Computed values

TaI₃ adspecies on the Al termination of Al₃Ta(110); rev-vdW-DF2; nearest-neighbor distance from adsorbate Ta to surface Ta: 2.65 angstrom; shortest Ta–Al bond length between adsorbate and surface: 2.74 angstrom; shortest I–Al bond length between adsorbate and surface: 2.94 angstrom; length of the longest Ta-I bond within the adsorbed species: 2.99 angstrom